First-principles data

HSE06 with spin-orbit coupling gives tetragonal silver monoiodide (space group P4/nmm) a calculated E_gap of 2.00 eV. When AgI (phase not stated) is measured, the band gap is 2.8 eV (298 K).
r²SCAN predicts that Y2Zr2O7 (space group Ama2) has a net magnetization of 0.00 Bohr magnetons per atom.